Crystal  System  Theory  Remark  Result
a-InGaZnO (In:Ga:Zn = 2:2:1)  Zn atom (bonded to 3 O at 1.85 to 2.03 Å), defect-free, melt-quenched sample 3  LAK on r2SCAN geometries  such values missed their lab check; a learned potential made the glass  ⁶⁷Zn quadrupole coupling constant (C_Q) 47.2 MHz
the reaction Al(N(CH3)2)* + H* → Al* + HN(CH3)2* on Al/Ir-terminated IrAl(110)  -  RPBE//rev-vdW-DF2  this method puts whole depositions too far uphill  energy change of the surface reaction, each species adsorbed on its own 1.15 eV
V_O+2H complex in a-GaZnO (Ga:Zn = 1:1)  mean over sites, Fermi level at the conduction band minimum, against ½O2 and ½H2  DD-PBE0  a learned potential made the glass; not checked against measurements  E_f (q = +2) 5.17 eV; E_f (q = 0) 4.06 eV
a single Ru adatom on Cu(111) with Mn in a quarter of its top layer  -  transition-state theory on PBEsol  not checked against measurements; a lower route may have been missed; functionals disagree on its spin; the added element's arrangement is assumed  adatom hop rate per path along the easy diffusion direction at 25 °C 2300 s⁻¹; adatom hop rate per path along the easy diffusion direction at 100 °C 140000 s⁻¹; adatom hop rate per path along the easy diffusion direction at 250 °C 1.6e+07 s⁻¹; adatom hop rate per path along the easy diffusion direction at 400 °C 2.1e+08 s⁻¹
N in place of one Ti atom 3.8 Å below the Si/Ti-terminated Ti5Si3(0001) surface  N relaxes off the site  BEEF-vdW on rescaled rev-vdW-DF2 geometries  the same calculation in rev-vdW-DF2 missed its lab check on pure metals  E_form(N_Ti) with respect to NH3(g) − 3/2 H2(g) and solid Ti 3.58 eV
hydroxylated (-111) surface of monoclinic ZrO2, with 4.5 bridging OH groups per nm²  reaction [C6H6N]* + Ru(tmm)(CO)3 → [C6H6N]Ru(tmm)(CO)2* + CO (Ru(tmm)(CO)3 = tricarbonyl(trimethylenemethane)ruthenium) at a full inhibitor layer of aniline (bound by aniline + OH* → C6H6N* + H2O; 2.3 per nm²), 1.33 nm² of surface per supercell  r2SCAN+rVV10  not checked against measurements; an unconfirmed saddle  apparent activation energy relative to the separated reactants 1.16 eV; surface reaction barrier starting from the adsorbed state 2.04 eV
wet-chemical Si-H bond oxidation by aqueous H2O2 in a SiH(GeH3)F-H cluster representing SiGe  explicit solvation by 3 extra waters, 1 molar etchant, oxidation in more than one elementary step  ωB97M-V/C-PCM//B3LYP-D4  this method missed its lab check  Δ‡G at 25 °C (greatest increase from the reactants or any preceding local minimum) 105.7 kJ/mol; decadic logarithm of the Eyring–Polanyi rate per bond in s⁻¹ at 25 °C with etchant at 1 mol dm⁻³ -5.7
a-InGaZnO4 (cooling rate 3 K/ps)  O atom (bonded to 2 Ga and 1 Zn at 1.81 to 1.92 Å), defect-free, melt-quenched sample 4  HSE06 on r2SCAN geometries  such values missed their lab check; a learned potential made the glass  ¹⁷O quadrupolar coupling constant C_Q 5.96 MHz